Calculated properties

Formula; Symmetry; System; Method; Result
BiSbTe3; -; freestanding sheet, two monolayers in the same orientation, tellurium above antimony; PBE+D3; interlayer binding energy of the bilayer 0.304 J m⁻²
TaNbW2Ge2Si6; Pc; 2 + 2 superlattice; DFT (r2SCAN); cell volume per atom 14.4 Å^3/atom